DFT results

crystal  symmetry  theory  result
BeInVF6  P1  r2SCAN+U+rVV10 shifted to the HSE06 gap  photon energy at which the direct absorption coefficient reaches 10 μm⁻¹ 5.39 eV
MnPd4Au3  I4/mmm  r2SCAN + spin-orbit coupling  MAE -0.17 meV per magnetic atom